Q: What does TASK give for Ru replacing Ir (Ru_{Ir}) in Mg2IrInO6 (space group #146) (site fraction 1/4) (remark: not the ground state)?
A: The net magnetic moment of the simulation cell (spin only) is 9 μ_B and the max. atomic spin moment ms is 2.159 μ_B.

Task: estimate the vdW-DF-cx result for an Al-on-Bi substitution in Bi2 O6 Sr1 (space group P-31m, #162) (1 out of 6).
Answer: net magnetic moment of the simulation cell (spin only) 2 μ_B and max. atomic spin moment ms 0.312 μ_B

Q: What does DFT-LDA give for a neutral O interstitial in BaSr2O (space group Fd-3m) (32-atom cell) (remark: doubtful)?
A: The net magnetic moment of the simulation cell (spin only) is 0.285 μ_B and the max. atomic spin moment ms is 0.025 μ_B.

Q: What does BEEF-vdW give for Fe replacing Mn (Fe_{Mn}) in kutnohorite CaMnC2O6 (site fraction 1/4)?
A: The net magnetic moment of the simulation cell (spin only) is 19 μ_B and the max. atomic spin moment ms is 4.537 μ_B.